Simulation summary

Task: estimate the rev-vdW-DF2 result for H2O(ads) → OH(ads) + H(ads) on Ru(10-15) with 1.2 nm⁻² of preadsorbed 2,4-dimethylpentadienyl (1.69 nm² cell, dmpd: 2,4-dimethylpentadienyl).
Answer: O-H bond length in the transition state (breaking bond) 1.32 Å, imaginary frequency of the transition state (magnitude, rigid slab) 1298 cm^-1, net Bader charge of the adsorbate at the transition state -0.34 e and E_ZPE(TS) − E_ZPE(IS) -0.22 eV

Task: estimate the rev-vdW-DF2 result for the reaction H2O* + O* → 2 OH* on Al/Rh-terminated RhAl(110) precovered with 6.9 Al(CH3) per nm² (A = 1.01 nm²) (remark: the surface itself rearranges; the layer rearranges into a higher form than its reference, and a lower one may exist).
Answer: O-H bond length in the transition state (breaking bond) 1.17 Å, H–O distance in the transition state, forming bond 1.32 Å, imaginary frequency of the transition state (magnitude, rigid slab) 890 cm^-1, net Bader charge of the adsorbate at the transition state -1.45 e and E_ZPE(TS) − E_ZPE(IS) -0.04 eV

Task: estimate the rev-vdW-DF2 result for the elementary step HCOOH* + Br* → HCOO* + HBr* on W(110).
Answer: O-H bond length in the transition state (breaking bond) 2.54 Å, H–Br distance in the transition state, forming bond 1.46 Å, imaginary frequency of the transition state (magnitude, rigid slab) 108 cm^-1, net Bader charge of the adsorbate at the transition state -1.39 e and E_ZPE(TS) − E_ZPE(IS) -0.14 eV

Q: What does rev-vdW-DF2 give for the surface reaction H2O(a) → OH(a) + H(a) on the Si termination of HfSi(210) (unit cell axes b < c < a)?
A: The O-H bond length in the transition state (breaking bond) is 1.37 Å, the imaginary frequency of the transition state (magnitude, rigid slab) is 1119 cm^-1, the net Bader charge of the adsorbate at the transition state is -0.53 e and the E_ZPE(TS) − E_ZPE(IS) is -0.19 eV.